First-principles data

compound	system	functional	length of the new C-Al bond in the product [Å]
α-AlF3(01-12) at the pentacoordinated surface site	ligand transfer F* + Zn(CH3)2 → CH3* + ZnF(CH3), which hands CH3 to a top Al atom (originally bonded to 5 F), cell area 1.92 nm²	r2SCAN+rVV10	1.96